DFT results

Ti-V-Mo compound TiV4Mo (Cmmm, orthorhombic) | HSE06 | calculated bandgap 0.0 eV
LiVPtCd (F-43m) | HSE06 | calculated bandgap 0.8 eV
RuGe2 (ruthenium germanide) (Cmce, orthorhombic) | HISS | calculated bandgap 0.0 eV
MgNa2SnS4 (magnesium sodium tin sulfide) (P-42m, tetragonal), fixed MgAg2SnS4 cell | r²SCANh | calculated bandgap 3.0 eV
Ta-Ag compound Ta2Ag (Fmmm, orthorhombic) | r²SCAN+rVV10 | calculated bandgap 0.0 eV
ZrPdGe (zirconium palladium germanide) (Pnma, orthorhombic) | HSE06 | calculated bandgap 0.0 eV
CdHg5S5Se (P3m1, trigonal) | HSE06 | calculated bandgap 0.4 eV
Ge7Si (P-4m2, tetragonal), uniaxially strained by +1.5% along [001] | M06 | calculated bandgap 1.2 eV
C34H24Se2 (C2/c, monoclinic) | r²SCAN+D3(BJ) | calculated bandgap 0.8 eV
Cs2AgAuSe2 (cesium silver gold selenide) (P-6m2, hexagonal) | HSE12 | calculated bandgap 0.3 eV
Hf2Ru (I4/mmm) | PBEsol | calculated bandgap 0.0 eV
CaCu3O4 (Cmmm), -1% uniaxial strain along [010] | WC | calculated bandgap 0.0 eV
Nb2VReS8 (niobium vanadium rhenium sulfide) (Imm2, orthorhombic) | rVV10 | calculated bandgap 0.0 eV
CS14 (R-3m, rhombohedral), -1.5% (0001) biaxial strain | r²SCAN+D3(BJ) | calculated bandgap 2.6 eV
Ag2SiSnTe4 (P1, triclinic) | HSE06 | calculated bandgap 0.4 eV
Sr2CuPd3P4 (strontium copper palladium phosphide) (P-4m2, tetragonal), fixed Sr2CuNi3P4 cell | HSE06 | calculated bandgap 0.0 eV